Calculated properties

When the (112) surface of Ni4AuAl3 [P4/mmm] is calculated with DFT-r2SCAN, the non-dissociative H2 adsorption energy with the r2SCAN functional is -0.30 eV.